Calculated properties

compound, symmetry, case, method, remark, result
P in place of one Rh atom 1.2 Å below the Rh(110) surface, -, P relaxes off the site, RPBE on rescaled rev-vdW-DF2 geometries, the same calculation in rev-vdW-DF2 missed its lab check on pure metals, "E_subst for P replacing Rh, with μ(P) = E(PH3, gas) − (3/2)E(H2, gas) and μ(Rh) = E(solid Rh) per atom -1.42 eV; solute segregation energy (zero at the corresponding site 5.2 Å deep, negative where this site is more stable) -1.31 eV"
surface reaction SiH4* + Cl* ⟶ SiH3* + HCl* on the Mo(110) slab, -, -, optB88-vdW//rev-vdW-DF2, not checked against measurements, "reaction energy E_rxn, non-interacting separate adsorbates 2.10 eV"
reduced-density amorphous InGaZnO4 (ρ = 5.53 g cm⁻³), -, "O atom (neighbours Ga at 1.86 Å (which has 4 O), Zn at 1.93 Å (4 O), In at 2.05 Å (5 O)), no defects, quench #3", LAK ΔSCF on r²SCAN geometries, not checked against measurements; a learned potential made the glass, oxygen 1s core-level binding energy minus its mean value in the film without defects -0.14 eV
2H-MoS2, P63/mmc, "(O_S + W_Mo) complex, 2H polytype, at the measured lattice, charge 0, Cs symmetry, local vibrational mode: the highest of 3", DFT (r2SCAN), -, harmonic wavenumber shift Δν on substituting ¹⁸O for ¹⁶O at the defect's oxygen site -27.1 1/cm
"Si(100)-(2×1), with one Cl on each dimer atom", -, "etch step Cl(g) → Cl (on the site's own Si), with the surface's Ge-Si (the named bond) parted (the first reaction of Cl• near the Si-Ge back bond of (*Ge)(*Si)SiCl2; once the site has reacted with 1 Cl2; Ge in place of one of the site's Si neighbours), 1.18 nm² cell", r²SCAN+rVV10, includes the strain of a crowded layer; the saddle may be that of another motion, ZPE correction to E_a (from the adsorbed state) 0.00 eV
Ba-doped antipolar orthorhombic Pbca HfO2 with 3.12% Ba on the cation sites and 1.56% charge-compensating O vacancies on the O sites, -, "lattice-matched to the polar phase's (111) plane under -2% biaxial strain, own minimum-energy orientation, cation disorder from a single Hf31BaO63 SQS", DFT-PBEsol, not checked against measurements, total energy difference with respect to the Pca2_1 ferroelectric film -28.3 meV per formula unit
the gas-phase reaction N2H4 → NH2NH + H, -, -, a collision-limit estimate on ωB97M(2)//PBE0-D3(BJ) with Lindemann falloff, not checked against measurements, upper-limit log10 k (k in s⁻¹) at 300 °C with 100 Pa of N2 as bath gas -17.0
gas-phase ion-pair formation e⁻ + Hf(NEtMe)4 → Hf(NEtMe)3⁺ (rearranged) + NEtMe⁻ + e⁻, -, -, PBE0-D3(BJ)//ωB97X-D3(BJ), not checked against measurements, 0 K thermochemical limit for the reaction 8.25 eV
alpha-Al2O3, R-3c, "interstitial H, charge +1, no free-carrier scattering, averaged over directions", r²SCAN + T-matrix and Boltzmann transport, this method missed its lab check on dopants that give free carriers; the defect's scattering is probably a little low, "k_L (300 K, defect conc. 1e17 cm⁻³) 39.5 W/m-K; lattice thermal conductivity at room temperature for a defect concentration of 1 × 10¹⁸ cm⁻³ 39.5 W/m-K; phonon thermal conductivity at room temperature and a defect density of 1 × 10¹⁹ cm⁻³ 39.2 W/m-K; lattice thermal conductivity at room temperature for a defect concentration of 1 × 10²⁰ cm⁻³ 36.4 W/m-K; phonon thermal conductivity at room temperature and a defect density of 1 × 10²¹ cm⁻³ 25.7 W/m-K"
abstraction reaction RhCl(CO)2 + SiCl3 → Rh(CO)2 + SiCl4 in the gas phase, -, -, PBE0-D3(BJ)//ωB97X-D3(BJ), "the same calculation in ωB97M-V missed its lab check on activation energies; the saddle lies below the separated products; part of the path wasn't followed, so the barrier may be higher", "transition-state enthalpy at 298 K (relative to the separated reactants, doublet path) -104.3 kJ/mol"
monoclinic HfO2, P21/c, "interstitial Mo, net spin 0 μB at charge 0 and 1 μB at charge -1, in a metastable form at charge 0", HISS, a lower electronic state was found; such values missed their lab check, vertical photoionization energy for electron emission from charge state -1 2.09 eV
bond-breaking step that turns adsorbed RhCl(CO)2 into adsorbed Rh(CO)2 plus chlorine adatom on Al/Rh-terminated RhAl(110), -, -, r²SCAN+rVV10//rev-vdW-DF2, the same calculation in rev-vdW-DF2 missed its lab check; it probably has a faster way to split; no saddle was found on the path, "barrier along the proposed path, relative to the adsorbed reactant 0.10 eV; maximum energy along the proposed reaction path, relative to the gas-phase reactant -3.60 eV"
ScRu6P4, P-6m2, relaxed using the r2SCAN functional, LAK, -, ballistic conductance per unit area across the (0001) plane 0.609 ×10¹⁵ S/m²; ballistic conductance per unit area across the (10-10) plane 0.230 ×10¹⁵ S/m²; ballistic conductance per unit area across the (11-20) plane 0.231 ×10¹⁵ S/m²; ballistic conductance per unit area across the (10-11) plane 0.528 ×10¹⁵ S/m²
gaseous BMe(NMe3), -, name: methyl(trimethylamine)boron, binary-encounter-Bethe (BEB) theory on Hartree-Fock orbitals with an ωB97M-V threshold, not checked against measurements, total EI cross section (50 eV) 15.9 Å²; total EI cross section (70 eV) 16.5 Å²; total EI cross section (100 eV) 15.9 Å²; total EI cross section (200 eV) 12.3 Å²; total EI cross section (500 eV) 7.14 Å²; total EI cross section (1000 eV) 4.31 Å²
a-In-Ga-O (cation ratio In:Ga = 3:1), -, "O atom (neighbours Ga at 1.85 Å (which has 4 O), In at 2.12 Å (4 O), In at 2.17 Å (6 O)), no defects, quench #2", DFT (r2SCAN), not checked against measurements; a learned potential made the glass, initial-state contribution to the O 1s binding energy shift from the average over O atoms in the defect-free film 0.28 eV
surface reaction Ti(C2H5)F3(a) → TiF3(a) + C2H5(a) over Al-terminated TiAl(110) (γ phase), -, -, harmonic transition-state theory on optB88-vdW//rev-vdW-DF2, the same calculation in rev-vdW-DF2 missed its lab check on barriers, decadic logarithm of the forward rate coefficient in s⁻¹ at 200 °C 3.4; decadic logarithm of the forward rate coefficient in s⁻¹ at 300 °C 5.2; decadic logarithm of the forward rate coefficient in s⁻¹ at 400 °C 6.5; base-10 logarithm of the per-site reverse rate constant in s⁻¹ at 300 °C and unit coverages 9.3
tetragonal (P42/nmc) ZrO2 with N on 1.56% of the anion sites and F on 1.56% of the anion sites, -, "no external stress, supercell composition Zr32O62NF", r²SCAN+rVV10, -, mean Bader charge on Zr atoms 2.69 e; mean Bader charge on O atoms -1.35 e; mean Bader charge on N atoms -1.69 e; mean Bader charge on F atoms -0.82 e
hydrogenated amorphous silicon carbon nitride (SiCN:H) with 21 at.% H (model composition Si46N32C26H28), -, "reaction Si-N + HF → Si-F + H-N of one molecule with one Si-N bond, attack at Si bearing 1 H and 3 N, on one 1.79 Å bond picked for its low-lying product, the leaving N shared by 3 Si at 89° and 120° to the bond", rev-vdW-DF2 on r²SCAN+rVV10 geometries, "barely checked against measurements; the glass is a bond-switching model; this glass's gap and easiest reactions may be those of defects; probably about 0.2 eV too low, to judge by coupled cluster on molecules; the highest of 2 saddles", TS energy (relative to the isolated molecule and bare glass) 0.25 eV; transition-state energy above the molecule's lowest state beside the bond 0.89 eV
H2 on Co(0001), -, -, rev-vdW-DF2, -, "ΔZPE of adsorption 0.08 eV; q_Bader(ads) -0.07 e; ΔWF on adsorption, 0.85 nm² per adsorbate -0.25 eV; ω_max of the adsorbate (harmonic) 2430 1/cm"
"EtCOOH adsorbed on TiN(111), with a full layer of O in the places of the next N, and H on one O in three", -, "adsorbed without dissociation, 1.08/nm²", r²SCAN+rVV10, an idealized termination, "distortion energy of the surface on adsorption 0.10 eV; E_def(adsorbate) 0.15 eV; ΔE_int of the deformed adsorbate and slab -1.30 eV; E_ads,nl (nonlocal dispersion part of the adsorption energy) -0.32 eV"
polar orthorhombic (Pca21) Hf0.5Zr0.5O2 with Gd on 6.25% of the cation sites and compensating vacancies on 1.56% of the O sites, -, "clamped to the polar phase's (111) plane at 0% biaxial strain, in its own lowest orientation, one quasi-random Hf15Zr15Gd2O63 cell", DFT (r2SCAN), not checked against measurements, total energy difference with respect to the Pca2_1 ferroelectric film 0.0 meV per formula unit
dissociation of SiCl3OC(CH3)(CHC(CH3)(O))* into SiCl2OC(CH3)(CHC(CH3)(O))* and Cl* on Si-terminated IrSi(011) (lattice parameters b < a < c), -, -, harmonic transition-state theory on optB88-vdW//rev-vdW-DF2, the same calculation in rev-vdW-DF2 missed its lab check on barriers, base-10 logarithm of the per-site reverse rate constant in s⁻¹ at 300 °C and unit coverages -4.1; log10 of the reactive uptake coefficient per gas-surface collision at T = 300 °C 0.0
electron-impact dissociative attachment of ZrCl4(NH3) gas forming ZrCl3(NH3) and Cl⁻, -, -, B2GP-PLYP-D3(BJ)//ωB97X-D3(BJ), not checked against measurements, 0 K thermochemical limit for the reaction 1.33 eV
AlN, P63mc, "ordered alloy with Sc on 1 of 4 Al sites, wurtzite structure, neutral Al3ScN4 cell of symmetry P3m1, Sc fills whole (0001) planes, in tension along [0001], other stresses relaxed", DFT (r2SCAN), -, shortest Sc–N bond length at peak stress among bonds present in the unstrained crystal 2.04 angstrom; maximum Sc–N bond length at peak stress (bonds as defined in the unstrained crystal) 2.63 angstrom; shortest Al–N bond length at peak stress among bonds present in the unstrained crystal 1.91 angstrom; maximum Al–N bond length at peak stress (bonds as defined in the unstrained crystal) 2.18 angstrom
I scission step SiI3OC(CH3)(CHC(CH3)(O))* → SiI2OC(CH3)(CHC(CH3)(O))* + I* on the Co/Si termination of CoSi(100), -, -, harmonic transition-state theory on optB88-vdW//rev-vdW-DF2, "the same calculation in rev-vdW-DF2 missed its lab check on barriers; a lower, chelated state may have been missed", decadic logarithm of the forward rate coefficient in s⁻¹ at 200 °C 10.4; decadic logarithm of the forward rate coefficient in s⁻¹ at 300 °C 10.9; decadic logarithm of the forward rate coefficient in s⁻¹ at 400 °C 11.3
V_O with 2 added H near the a-Al2O3/a-InGaZn4O7 interface, -, at a depth of 0.2 Å in amorphous InGaZn4O7 from interface 2, hybrid DFT (HSE06), one site in one model, net magnetic moment (spin only) in charge state 0 0.00 Bohr magnetons
free-standing (-111) slab of monoclinic (P21/c) Hf0.5Zr0.5O2 with 3 cation layers, -, "4 H2O adsorbed on each side of the slab per 44 Å² cell, alternating Hf and Zr cation planes", r²SCAN on r²SCAN+rVV10 geometries, not checked against measurements, excess energy over the bulk monoclinic (P21/c) polymorph and free H2O molecules at 0 K -193.1 meV per cation
MnP-type NiSi, -, "(Pd_Ni + V_Ni) complex, in the lowest-energy configuration along its migration path", RPBE, a rival form or path lies close; not checked against measurements, "lowest eigenvalue of the elastic dipole tensor (positive for lattice expansion) -0.7 eV; intermediate principal elastic dipole component (sign convention: positive = expansive) 0.9 eV; elastic dipole tensor, max. principal value (> 0 for expansion) 1.7 eV"
the reaction CCHC(C)CHCCHC* → CCHC(C)CHC* + CHC* on Ru(10-11), -, -, harmonic transition-state theory on RPBE//rev-vdW-DF2, -, decadic logarithm of the forward rate coefficient in s⁻¹ at 200 °C 3.0; decadic logarithm of the forward rate coefficient in s⁻¹ at 300 °C 4.9; decadic logarithm of the forward rate coefficient in s⁻¹ at 400 °C 6.2; base-10 logarithm of the per-site reverse rate constant in s⁻¹ at 300 °C and unit coverages 2.5
"SiO2(101) (α-cristobalite, single SiOH: 4.9 nm⁻²)", -, "O atom (in Cl3H2Hf2O3; bonded to H and Hf; accepting an H bond from O) of the adsorbed product of the step Hf-O-H* + HfCl4 → Hf-O-HfCl3* + HCl (earlier: HfCl4 binds at O-H and loses Cl as HCl, then H2O replaces the grafted group's Cl with OH, releasing HCl (three times)), areal coverage of 0.61 per square nanometer", HSE06 ΔSCF on r²SCAN+rVV10 geometries, not checked against measurements; the product may have lower forms, shift in O 1s core ionisation energy relative to oxygen attached to 2 H in H2O gas -1.74 eV
C, Fd-3m, "Ca on C's site, charge -2, no free-carrier scattering", PBEsol (partly with r²SCAN force constants) + T-matrix and Boltzmann transport, "the same calculation in r2SCAN missed its lab check on dopants that give free carriers; from a small supercell, whose images affect the defect strongly", critical defect concentration for a 10% drop in κ_L at room temperature 1.7e+18 cm^-3; critical defect concentration for a 50% drop in κ_L at room temperature 1.9e+19 cm^-3
Al at the coincidence interface of Ir(111) with Ta-terminated WC-type TaN(0001), -, "one solute atom per 1.02 nm², matched at 16:13 surface cells, rotated by 13.9°, TaN strained by 2.7% and 2.7%", DFT-PBEsol, "not checked against measurements; an idealized interface, with no sites tried inside the TaN", "segregation energy at the most stable site, relative to a substitutional site in bulk Ir (negative = favorable segregation) -0.09 eV"